Computed values

Q: What does HSE06 give for the (100) surface of CaRuIrSi2 [I-4m2] (6.2 Å film)?
A: The calculated band gap Eg is 0.00 eV.